Calculated properties

lone Co ad-atom on Nb(100) by r²SCAN+rVV10 => shortest distance to an Nb atom at the transition state of the lowest-barrier hop 2.26 Å, vertical distance above the clean surface's outermost atom at the saddle of the minimum-barrier hop 0.91 Å, Bader charge at the saddle point of the lowest-barrier hop -0.80 e, magnitude of the adatom's Hirshfeld spin moment at the transition state of the lowest-barrier hop 1.34 Bohr magnetons
a single W adatom on two layers of pseudomorphic Nb on Mo(110) by r²SCAN+rVV10 (remark: the added element's arrangement is assumed) => shortest distance to an Nb atom at the transition state of the lowest-barrier hop 2.41 Å, vertical distance above the clean surface's outermost atom at the saddle of the minimum-barrier hop 1.80 Å, Bader charge at the saddle point of the lowest-barrier hop -0.53 e, magnitude of the adatom's Hirshfeld spin moment at the transition state of the lowest-barrier hop 0.00 Bohr magnetons